Simulation summary

We ran r²SCAN+rVV10 on monoclinic (P21/c) ZrO2 with Ge on 3.12% of the cation sites and Sn on 3.12% of the cation sites (stress-free, one quasi-random Zr30GeSnO64 cell) and found that its mean Bader charge of Ge is 2.51 e, its mean Bader charge of Zr is 2.68 e, its mean Bader charge of Sn is 2.60 e and its mean Bader charge of O is -1.34 e.